Crystal, Space group, System, Functional, Distance from Mn to C (the 4 nearest C) [Å], Stretching force constant between Mn and C (the 4 nearest C) [eV/Å²]
4H-SiC, "P6₃mc, #186", "Mn_Si, 4H structure, k site of the Si sublattice, defect charge +1, 2 unpaired spins", DFT (r2SCAN), 1.91, 10.1